DFT results

* YSc2InN4 (space group Pmmm, no. 47), Ar_i (q = 0), 32 atoms per supercell, pure elements as reference: r²SCAN defect formation energy 9.8 eV
* CdSn3Se4 (10-10) (space group R-3m, no. 166), 3.6 Å thick layer: WC (remark: doubtful: it includes the strain energy of another functional's geometry) surface energy 0.5 J/m²
* SnSi6Ge7 (space group Cm, no. 8), C_Ge (site 7 of 7), 1 out of 21: MS-PBEl (remark: doubtful: it includes the strain energy of another functional's geometry) substitution energy 1.5 eV
* Pd4Au3, (001) slab, film thickness ~10 Å, {110}-oriented with respect to the parent cubic axes: r²SCAN N(E) within ~0.2 eV of E_F 1.036 states/eV per atom